First-principles data

When WGeSi (I4mm) (+2% biaxial strain in the (001) plane) is calculated with PBE, the cell volume per atom is 15 Å^3/atom.